We ran r²SCAN with HSE06 band edges on the Cl_O defect in rhombohedral RbLuO2 [#166] (in the growth that favours it most) (remark: further charges may be stable) and found that its defect formation energy at the valence band maximum (q = +1) is -0.64 eV.

When In on Sn's site in SnGe7Te8 [R3m] (in the growth that favours it most) is calculated with r²SCAN+rVV10 with HSE06 band edges, the defect formation energy at the valence band maximum (q = 0) is 0.48 eV and the defect formation energy at the valence band maximum (q = -1) is 0.48 eV.

We ran r²SCAN+rVV10 with HSE06 band edges on the Cl_O defect in orthorhombic SnO [#31] (in the growth that favours it most) (remark: further charges may be stable) and found that its defect formation energy at the valence band maximum (q = +1) is -0.04 eV.

When Ta on V's site in TaVO5 [P21/c] (site 4e at 0.35 0.24 0.91, in the growth that favours it most) is calculated with r²SCAN with HSE06 band edges, the defect formation energy at the valence band maximum (q = 0) is 0.69 eV.

When the Cl_O defect in orthorhombic BaSbO2Cl [#63] (in the growth that favours it most) is calculated with r²SCAN with HSE06 band edges, the defect formation energy at the valence band maximum (q = +1) is 0.24 eV.

When the F_O defect in tetragonal K5AgO2S [#123] (in the growth that favours it most) is calculated with r²SCAN+rVV10 with HSE06 band edges, the defect formation energy at the valence band maximum (q = +1) is -0.08 eV.

We ran r²SCAN+rVV10 with HSE06 band edges on the Mn_Zn defect in tetragonal ZnBr2 [#142] (in the growth that favours it most) (remark: further charges may be stable) and found that its defect formation energy at the valence band maximum (q = +1) is -0.04 eV and its defect formation energy at the valence band maximum (q = 0) is 0.27 eV.

We ran r²SCAN with HSE06 band edges on the Mn_Zn defect in orthorhombic ZnInGaO4 [#63] (in the growth that favours it most) and found that its defect formation energy at the valence band maximum (q = +1) is -1.38 eV and its defect formation energy at the valence band maximum (q = 0) is 0.13 eV.

When the C_O defect in orthorhombic PbB4O7 [#31] (site 4b at 0.22 0.87 0.32, in the growth that favours it most) is calculated with r²SCAN with HSE06 band edges (remark: further charges may be stable), the defect formation energy at the valence band maximum (q = +4) is -2.14 eV and the defect formation energy at the valence band maximum (q = +3) is 0.11 eV.

When the F_Te defect in monoclinic As2TeSe2 [#12] (in the growth that favours it most) is calculated with r²SCAN+rVV10 with HSE06 band edges, the defect formation energy at the valence band maximum (q = +1) is 0.56 eV, the defect formation energy at the valence band maximum (q = 0) is 1.36 eV and the defect formation energy at the valence band maximum (q = -1) is 1.94 eV.

When the Cl_O defect in scheelite LaNbO4 (in the growth that favours it most) is calculated with r²SCAN with HSE06 band edges (remark: further charges may be stable), the defect formation energy at the valence band maximum (q = +1) is -2.15 eV.

We ran r²SCAN with HSE06 band edges on the La_In defect in orthorhombic SrLaInO4 [#29] (in the growth that favours it most) and found that its defect formation energy at the valence band maximum (q = 0) is 1.05 eV.